Calculated properties

ligand-exchange reaction (COD)Pt(CH₃)₂ + AlI₃ → (COD)Pt(CH₃)I + Al(CH₃)I₂ in the gas phase, cod: 1,5-cyclooctadiene by PBE0-D3(BJ)//ωB97X-D3(BJ) (remark: not checked against measurements; the saddle lies below the separated products; part of the path wasn't followed, so the barrier may be higher) -> transition-state enthalpy at 298 K (relative to the separated reactants, singlet path) -73.8 kJ/mol
gas-phase ligand-exchange reaction ZrCl₄ + BBr₃ → ZrBrCl₃ + BBr₂Cl by PW6B95-D3(BJ)//ωB97X-D3(BJ) (remark: not checked against measurements) -> transition-state enthalpy at 298 K (relative to the separated reactants, singlet path, step 1 of 2) 6.9 kJ/mol
gas-phase ligand exchange Ir(acac)(cod) + AlI3 → Ir(cod)I + Al(acac)I2, acac: acetylacetonate, cod: 1,5-cyclooctadiene by PBE0-D3(BJ)//ωB97X-D3(BJ) (remark: not checked against measurements) -> transition-state enthalpy at 298 K (relative to the separated reactants, singlet path, step 2 of 2) -124.0 kJ/mol
gas-phase reaction Ru(cyclo[CHCHCHCHN])(EtCp) + Si(NH2)4 → Ru(cyclo[CHCHCHCHN])(NH2) + Si(NH2)3(cyclo[C(CH2CH3)CHCHCHCH]), second reactant: a molecular model of an amino group; surface modeled: silicon nitride by ωB97M-V//ωB97X-D3(BJ) (remark: not checked against measurements) -> transition-state enthalpy at 298 K (relative to the separated reactants, singlet path, step 1 of 2) 271.5 kJ/mol
gas-phase protolysis MoCp2Cl2 + N2H4 → Mo(NH2NH)CpCl2 + CpH by PW6B95-D3(BJ)//ωB97X-D3(BJ) (remark: the same calculation in ωB97M-V missed its lab check on activation energies; a far lower saddle may exist) -> transition-state enthalpy at 298 K (relative to the separated reactants, triplet path, step 2 of 2) 92.3 kJ/mol
gas-phase ligand-exchange reaction RuHF₄ + AlH₃ → RuH₂F₃ + AlH₂F by PBE0-D3(BJ)//ωB97X-D3(BJ) (ωB97X-V for some structures) (remark: not checked against measurements; the saddle lies below the separated products; part of the path wasn't followed, so the barrier may be higher) -> transition-state enthalpy at 298 K (relative to the separated reactants, quartet path) -136.8 kJ/mol
insertion channel of the gas-phase GeH₂ + WF₆ reaction leading to W(GeH₂F)F₅ by PBE0-D3(BJ)//ωB97X-D3(BJ) (ωB97X-V for some structures) (remark: the same calculation in ωB97M-V missed its lab check on activation energies) -> transition-state enthalpy at 298 K (relative to the separated reactants, singlet path, step 2 of 2) -62.7 kJ/mol
gas-phase ligand-exchange reaction MoO₂I₂ + TiCl₄ → MoO₂ClI + TiCl₃I by PW6B95-D3(BJ)//ωB97X-D3(BJ) (remark: not checked against measurements) -> transition-state enthalpy at 298 K (relative to the separated reactants, singlet path, step 1 of 2) 6.3 kJ/mol
the gas-phase protolysis Rh(CH2CHCH2)(CO)2 + PH3 → Rh(PH2)(CO)2 + CH3CHCH2 by CCSD(T)//ωB97X-D3(BJ) (remark: the same calculation in ωB97M-V missed its lab check on activation energies; its basis overbinds saddles with such heavy atoms, so the barrier is probably too low) -> transition-state enthalpy at 298 K (relative to the separated reactants, singlet path, step 2 of 2) 76.7 kJ/mol
the gas-phase ligand exchange ScBr3 + SiF4 → ScBr2F + SiBrF3 by PBE0-D3(BJ)//ωB97X-D3(BJ) (remark: not checked against measurements; the saddle lies below the separated products; part of the path wasn't followed, so the barrier may be higher) -> transition-state enthalpy at 298 K (relative to the separated reactants, singlet path) 7.7 kJ/mol
gas-phase ligand-exchange reaction WH(O)₂Cl + AlH₃ → WH₂(O)₂ + AlH₂Cl by ωB97M-V//ωB97X-D3(BJ) (remark: not checked against measurements) -> transition-state enthalpy at 298 K (relative to the separated reactants, singlet path, step 2 of 2) -127.8 kJ/mol
gas-phase oxygen transfer Rh(EtCp) + N2O → RhO(EtCp) + N2 by PBE0-D3(BJ)//ωB97X-D3(BJ) (remark: the same calculation in ωB97M-V missed its lab check on activation energies; spin-contaminated; part of the path wasn't followed, so the barrier may be higher; a far lower saddle may exist) -> transition-state enthalpy at 298 K (relative to the separated reactants, singlet path) -0.5 kJ/mol
the gas-phase oxidative addition MoI4 + N2H4 → Mo(NH2)2I4 by PW6B95-D3(BJ)//ωB97X-D3(BJ) (remark: the same calculation in ωB97M-V missed its lab check on activation energies; DFT didn't confirm the whole path; spin-contaminated) -> transition-state enthalpy at 298 K (relative to the separated reactants, singlet path, step 1 of 2) -9.5 kJ/mol
the gas-phase ligand exchange Mo(N(CH3)2)4 + SiH2I2 → Mo(N(CH3)2)3I + SiH2IN(CH3)2 by ωB97M-V//ωB97X-D3(BJ) (remark: not checked against measurements; part of the path wasn't followed, so the barrier may be higher; one step's saddle wasn't found in DFT) -> transition-state enthalpy at 298 K (relative to the separated reactants, singlet path, step 2 of 2) 7.5 kJ/mol
gas-phase protolysis ScCp3 + N2H4 → Sc(NH2NH)Cp2 + CpH by PBE0-D3(BJ)//ωB97X-D3(BJ) (remark: the same calculation in ωB97M-V missed its lab check on activation energies) -> transition-state enthalpy at 298 K (relative to the separated reactants, singlet path, step 2 of 2) -16.0 kJ/mol
the gas-phase reaction RuCp2 + Si(NH2)(OSiH3)3 → Ru(NH2)Cp + Si(OSiH3)3(cyclo[CHCHCHCHCH]), second reactant: a molecular model of an amino group on oxide; surface modeled: silicon oxynitride by r2SCAN-D4//ωB97X-D3(BJ) (remark: not checked against measurements; another of the model's groups binds in the highest saddle, which may lie too low) -> transition-state enthalpy at 298 K (relative to the separated reactants, singlet path, step 2 of 2) 232.9 kJ/mol
gas-phase ligand exchange Sc(Me-amd)Cp2 + BH3 → ScHCp2 + BH2N(C(CH3)(NCH3))(CH3), Me-amd: N,N'-dimethylacetamidinate by r2SCAN-D4//ωB97X-D3(BJ) (remark: not checked against measurements) -> transition-state enthalpy at 298 K (relative to the separated reactants, singlet path, step 2 of 2) 44.2 kJ/mol
the gas-phase ligand exchange Ni(acac)2 + SiCl4 → Ni(acac)Cl + SiCl3OC(CH3)(CHC(CH3)(O)), acac: acetylacetonate by r2SCAN-D4//ωB97X-D3(BJ) (remark: not checked against measurements; a ground state's spin is unsure) -> transition-state enthalpy at 298 K (relative to the separated reactants, triplet path, step 1 of 2) 3.3 kJ/mol
gas-phase ligand exchange Ir(CH2CHCHCH2)Cp + Al(CH3)3 → Ir(CH2CHCHCH2)(CH3) + Al(CH3)2Cp by PW6B95-D3(BJ)//ωB97X-D3(BJ) (remark: not checked against measurements) -> transition-state enthalpy at 298 K (relative to the separated reactants, singlet path, step 2 of 2) 75.9 kJ/mol
gas-phase formation of SiH(NH₂)₃ and HCl from SiHCl(NH₂)₂ and NH₃ by protonolysis by PW6B95-D3(BJ)//ωB97X-D3(BJ) (remark: the same calculation in ωB97M-V missed its lab check on activation energies) -> transition-state enthalpy at 298 K (relative to the separated reactants, singlet path, step 1 of 2) 20.1 kJ/mol
gas-phase ligand-exchange reaction WO(CH₃)₃F + Al(CH₃)₃ → WO(CH₃)₄ + Al(CH₃)₂F by PW6B95-D3(BJ)//ωB97X-D3(BJ) (remark: not checked against measurements; a lower saddle may exist) -> transition-state enthalpy at 298 K (relative to the separated reactants, singlet path, step 2 of 2) -21.9 kJ/mol
the gas-phase oxidative addition RuCl4 + N2H4 → Ru(NH2)2Cl4 by PW6B95-D3(BJ)//ωB97X-D3(BJ) (remark: the same calculation in ωB97M-V missed its lab check on activation energies; a ground state's spin is unsure; spin-contaminated) -> transition-state enthalpy at 298 K (relative to the separated reactants, triplet path, step 2 of 2) 40.4 kJ/mol
gas-phase ligand-exchange reaction Nb(CH₃)₃Cl₂ + Zn(C₂H₅)₂ → Nb(C₂H₅)(CH₃)₃Cl + Zn(C₂H₅)Cl by PBE0-D3(BJ)//ωB97X-D3(BJ) (remark: not checked against measurements; DFT didn't confirm the whole path; a lower saddle may exist; part of the path wasn't followed, so the barrier may be higher) -> transition-state enthalpy at 298 K (relative to the separated reactants, singlet path) 17.9 kJ/mol
Sc(N(CH₃)₂)2(SiH₃) + SiH₃N(CH₃)₂ product channel of the gas-phase Sc(N(CH₃)₂)3 + Si₂H₆ reaction by ωB97M-V//ωB97X-D3(BJ) (remark: not checked against measurements) -> transition-state enthalpy at 298 K (relative to the separated reactants, singlet path, step 1 of 2) -23.5 kJ/mol